Task: estimate the vdW-DF-cx result for Y$_2$OsNiSi$_2$Ge$_2$ [Pm].
Answer: electronic density of states near the Fermi level (within about 0.4 eV) 0.497 states/eV per atom

Q: What does DFT-HSE06 give for P substituting for S in CoTeS$_2$ [R-3m] (doped with 12.5% phosphorus)?
A: The electronic density of states near the Fermi level (within about 0.4 eV) is 0.236 states/eV per atom.

Q: What does r²SCAN+rVV10 give for a neutral Se vacancy (next to 3 Ge) in Ge$_2$SbSe$_3$ [P-1] (36-atom supercell)?
A: The electronic density of states near the Fermi level (within about 0.4 eV) is 0.194 states/eV per atom.

Task: estimate the DFT-PBEsol result for a neutral Ge vacancy in Ba$_4$GeP [P4/mmm] (24-atom supercell) (remark: doubtful: the average over energy may be far from the value at the Fermi level itself, and can even change the other way).
Answer: electronic density of states near the Fermi level (within about 0.4 eV) 0.809 states/eV per atom

Q: What does DFT-r2SCAN give for a neutral Pt vacancy in FePt$_2$Ga [I4/mmm] (32-atom supercell)?
A: The electronic density of states near the Fermi level (within about 0.4 eV) is 0.471 states/eV per atom, the spin polarization near E$_F$ is -50.14 %, the total spin moment m$_s$ of the cell is 28.22 Bohr magnetons and the maximum local spin moment is 3.381 Bohr magnetons.

Q: What does rVV10 give for a neutral S antisite on the Sn site in CdSnS$_2$ [P4/mmm] (32-atom supercell)?
A: The electronic density of states near the Fermi level (within about 0.4 eV) is 0.237 states/eV per atom.

Q: What does DFT-PBEsol give for SrPd$_4$In [F-43m]?
A: The electronic density of states near the Fermi level (within about 0.4 eV) is 0.441 states/eV per atom.

Q: What does DFT-PBEsol give for a neutral B antisite on the Ni site in Mg$_2$Ni$_3$B [R-3m] (24-atom supercell)?
A: The electronic density of states near the Fermi level (within about 0.4 eV) is 0.414 states/eV per atom.

Q: What does DFT-r2SCAN give for B2 YIn [Pm-3m]?
A: The electronic density of states near the Fermi level (within about 0.4 eV) is 0.534 states/eV per atom.

Q: What does SCAN give for B2 rhodium aluminide [Pm-3m]?
A: The electronic density of states near the Fermi level (within about 0.4 eV) is 0.281 states/eV per atom.

Q: What does DFT-r2SCAN give for a neutral Au-on-Cu antisite (next to 1 Au, 1 In and 6 Sn) in Au2Cu3InSn6 [R-3] (24-atom cell)?
A: The electronic density of states near the Fermi level (within about 0.4 eV) is 0.360 states/eV per atom.

Q: What does DFT-HSE06 give for a neutral H interstitial in WPt12 [Im-3] (26-atom cell)?
A: The electronic density of states near the Fermi level (within about 0.4 eV) is 0.700 states/eV per atom.